We ran GGA-PBE on ordered Hg0.5Zn0.5Se0.5Te0.5 [No. 156] and found that its E_f is -0.37 eV per atom.
We ran GGA-PBE on thulium chromium boride (TmCrB4) [No. 55] and found that its E_f is -0.70 eV per atom.
We ran r²SCAN on Mo2CSi [R-3m] and found that its E_f is -0.06 eV per atom.
We ran r²SCAN+D3(BJ)-ATM on AsPO5 [Cc] and found that its E_f is -1.60 eV per atom.
We ran GGA-PBE on YScBN3 [Imm2] (remark: doubtful: it includes the strain energy of another functional's geometry) and found that its E_f is -0.77 eV per atom.
We ran GGA-PBE on intermetallic MgCo6Ga6 [No. 191] (remark: doubtful: it includes the strain energy of another functional's geometry) and found that its E_f is -0.18 eV per atom.
We ran r²SCAN on magnesium tin oxide (MgSnO2) [No. 6] (remark: doubtful: it includes the strain energy of another functional's geometry) and found that its E_f is -1.95 eV per atom.
We ran GGA-PBEsol on calcium iron tantalum oxide (Ca4FeTaO8) [No. 65] and found that its E_f is -2.75 eV per atom.
When C3Si [No. 160] is calculated with GGA-PBE, the E_f is 0.42 eV per atom.
When CoGe (cobalt monogermanide) [No. 194] is calculated with GGA-PBEsol, the E_f is 0.25 eV per atom.
When ordered NbWSe3.5Te0.5 [No. 8] is calculated with PBE+D3(BJ), the E_f is -0.64 eV per atom.
We ran GGA-PBEsol on chromium molybdenum nitride (CrMoN2) [No. 166] (remark: not the ground state; doubtful: it includes the strain energy of another functional's geometry) and found that its E_f is -0.50 eV per atom.
We ran GGA-PBEsol on ordered BaZr0.5Ti0.5O3 [No. 123] (remark: doubtful: it includes the strain energy of another functional's geometry) and found that its E_f is -3.32 eV per atom.
When ordered CdSe0.5Te0.5 [No. 156] is calculated with r²SCAN, the E_f is -0.64 eV per atom.
We ran r²SCAN on TaSi7C4Ge4 [No. 156] (remark: doubtful: it includes the strain energy of another functional's geometry) and found that its E_f is 0.23 eV per atom.
When intermetallic PdNi2 [No. 164] is calculated with SevenNet-l3i5 (machine-learned potential), the E_f is 0.06 eV per atom.
When TiPtSe4 [P-3m1] is calculated with DFT-LDA (remark: doubtful: it includes the strain energy of another functional's geometry), the E_f is -0.74 eV per atom.
When TaMoO4 [P-421m] is calculated with DFT-LDA (remark: doubtful: it includes the strain energy of another functional's geometry), the E_f is -2.68 eV per atom.
We ran GGA-PBE on α-disodium disulfide and found that its E_f is -0.84 eV per atom. Measurements on it find a formation enthalpy of -48.1 kcal/mol (298 K).
We ran DFT-LDA on chromium niobium nitride (Cr2NbN3) [No. 71] (remark: doubtful: it includes the strain energy of another functional's geometry) and found that its E_f is -0.94 eV per atom.
We ran GGA-PBE on CoCu [P-6m2] (remark: doubtful: it includes the strain energy of another functional's geometry) and found that its E_f is 0.16 eV per atom.
When TaTe4 (tantalum tetratelluride) [No. 124] is calculated with r²SCAN, the E_f is -0.28 eV per atom.
We ran r²SCAN on Hf3TaSe7Te [P3m1] (remark: doubtful: it includes the strain energy of another functional's geometry) and found that its E_f is -1.27 eV per atom.
When SiC (carborundum) [No. 156] is calculated with SevenNet-l3i5 (machine-learned potential), the E_f is 0.45 eV per atom. Measurements on SiC (phase not stated) find a formation enthalpy of -66.2 kJ/mol (298 K).